Calculated properties

HSE gives Sr3Ru2O7 (Ccce) a density of states effective mass of holes of 3.3 m0 and a N_V (300 K) of 1.5e+20 per cm³.
r2SCAN+rVV10 predicts that GaFr2Cl5 (I4mm) has an average Bader volume per Fr atom of 41.6 Å³, an average Bader volume per Ga atom of 10.3 Å³ and an average Bader volume per Cl atom of 32.5 Å³.
r²SCAN gives Sc4GeC2 (Cmcm) a barycentre of the filled part of the C 2p band referenced to the Fermi energy of -1.62 eV.
r2SCAN+U shifted to the HSE06 gap predicts that MoRb2CsF6 (P2_1/c) has a direct absorption edge (α = 1 μm⁻¹) of 6.36 eV, a calculated onset–gap separation (E_onset − E_gap) of 2.51 eV, a direct absorption edge (α = 10 μm⁻¹) of 8.24 eV, a direct optical absorption coefficient α at λ = 589 nm of 0.00 per μm and a maximum theoretical PV efficiency for a 0.5-micrometer-thick absorber (direct absorption only) of 0.0 %.
r2SCAN shifted to the HSE06 gap predicts that BaZnC2N4 (Pbca) has a real part of the refractive index for E ∥ a at 589 nm of 1.91, a refractive index n along [010] at λ = 589 nm of 1.82 and a refractive index n in the crystallographic c direction at λ = 589 nm of 2.00.
HSE gives InTl3Se2 (C2/m) a calculated VBM–CBM gap of 0.00 eV.
r2SCAN+rVV10 predicts that In2Se (C2/m) has a principal component of the electric field gradient at the selenium site of -3.98 ×10²¹ V/m² and a Se quadrupolar asymmetry parameter η_Q of 0.32.
r2SCAN + spin-orbit coupling predicts that ThAgFrS3 (Cmcm) has a valence-band spin splitting of 0.00 meV, a valence-band spin-splitting strength α_v of 0.00 eV Å, a conduction-band spin splitting of 0.00 meV and a conduction band spin splitting parameter α_c of 0.00 eV Å.